In2AlGaP2Sb2 (Cm) / HSE06 (remark: doubtful: it includes the strain energy of another functional's geometry) / InAlPSb–InGaPSb mixing energy (Cm endmembers as reference) -6.196 meV atom⁻¹